Palladium incorporated on the silicon sublattice in 4H-silicon carbide (space group #186) (polytype: 4H, site: Si (hexagonal), charge: +2 e) was studied in DFT-r2SCAN, where its Pd–C distance to the 3 nearest C neighbors equals 2.02 Å, its Pd–C stretching force constant for the 3 nearest C neighbors equals 7.6 eV/Å², its interatomic distance r(Pd–C) to the 4th closest C atom equals 2.04 Å and its Pd–C stretching force constant for the 4th nearest C atom equals 7.1 eV/Å².